DFT results

HSE06+D3(BJ) gives a 2D slab of Bi5SbS4Te5 (space group Cm) (2-layer slab) (remark: doubtful) an electron affinity (EA) of 4.63 eV. vdW-DF gives the (11-20) facet of SnNi2Sb (space group P-6m2) (film thickness 3.9 Å) a WF of 4.37 eV. GGA-PBEsol predicts that P incorporated on the O sublattice in Li2O (space group Pnma) (substitution level 1/16) has a M_tot per cell of 1 μ_B and a highest spin moment of any atom of 0.364 μ_B. HISS gives a neutral interstitial N atom in NpSbSe (space group P4/nmm) (cell size N_atoms = 24) a M_tot per cell of 29.9 μ_B and a highest spin moment of any atom of 3.721 μ_B.